Calculated properties

Task: estimate the PBE0-D3(BJ) result for gaseous Te(NCO)2.
Answer: Te-N bond length (central atom to ligand) 2.009 Å, IAO partial charge of the central Te atom 0.80 e and net atomic charge of the central tellurium atom by Bader partitioning 1.10 e

Task: estimate the ωB97X-D3(BJ) result for gaseous Te(NH2) (name: amidotellurium).
Answer: internuclear separation R(Te–N) 1.966 Å

Task: estimate the ωB97X-D3(BJ) result for gaseous Te(NMe2)⁺ (singlet, cation of: (dimethylamido)tellurium).
Answer: internuclear separation R(Te–N) 1.896 Å

Q: What does PBE0-D3(BJ) give for gaseous Te(NMe2)2?
A: The Te-N bond length (central atom to ligand) is 2.005 Å, the IAO partial charge of the central Te atom is 0.60 e and the net atomic charge of the central tellurium atom by Bader partitioning is 0.92 e.